Calculated properties

Task: estimate the r2SCAN shifted to the HSE06 gap result for Ag2CuCdCl6 [P1].
Answer: direct absorption at 589 nm 24 per μm

Q: What does r2SCAN with spin–orbit coupling give for TlMnSbCl6 [P312, No. 149]?
A: The orbital moments (spins along [−0.30 0 1], Mn) is 0.005 μB and the orbital moments (spins along [1 0 0.31], Mn) is 0.005 μB.

Task: estimate the DFT-r2SCAN result for Au-197 Mossbauer data on SrAuGa [P63/mmc, No. 194].
Answer: quadrupole splitting (Au) 3.40 mm/s, field gradient Vzz (Au) 32.1 ×10²¹ V/m² and field gradient's asymmetry (Au) 0.00

Task: estimate the MS2 result for MgCu2 [Fd-3m, No. 227].
Answer: longitudinal speed of sound 5.18 km/s, transverse speed of sound 2.69 km/s and Debye temperature 371 K
When it is measured, the Debye temperature is 336 K (C15, from elastic constants).

Q: What does DD-RSH-CAM give for Cu-site vanadium in YCuOSe [P4/nmm, No. 129]?
A: The transition level above valence band (+2/+1) is 0.55 eV and the transition level below conduction band (0/-1) is 0.47 eV.

Task: estimate the DFT-r2SCAN result for Ba3AgAl [P21/m, No. 11].
Answer: net moment 0.00 μB per atom

Task: estimate the r2SCAN+rVV10 result for Al(001) on LaOBr(001) (matlockite structure).
Answer: spacing 3.61 Å

Q: What does DFT-r2SCAN give for HfFeIr4Zn2 [P4/mmm]?
A: The field gradient Vzz (Hf) is -0.73 ×10²¹ V/m², the quadrupole coupling size (Hf) is 59.7 MHz, the highest NQR line (Hf) is 12.8 MHz and the field gradient Vzz (Fe) is 0.17 ×10²¹ V/m².

Q: What does r2SCAN shifted to the HSE06 gap give for BaRu(AsO4)2 [P-3, No. 147]?
A: The direct absorption at 589 nm is 14 per μm.

Task: estimate the r2SCAN with spin–orbit coupling result for Bi2ZnCrO6 [Cm].
Answer: orbital moments (spins along b, Cr) -0.007 μB and orbital moments (spins along [0.66 0 1], Cr) -0.040 μB

Q: What does DFT-r2SCAN give for SrCa2Au2 [Cmc21]?
A: The lowest plasmon is 3.29 eV and the width of clear window above plasmon is 0.00 eV.

Task: estimate the DFT-r2SCAN result for LaIrGa5 [P4/mmm, No. 123].
Answer: field gradient Vzz (Ir) 2.08 ×10²¹ V/m² and field gradient's asymmetry (Ir) 0.00